According to PET-OMAD-S (machine-learned potential), sulvanite-type copper tantalum telluride has a lowest zone-centre optic mode frequency (negative when imaginary) of 53.48 cm-1.

According to DFT-HSE06, PbSiSb2 (R3m) has a calculated band-gap energy of 0.00 eV.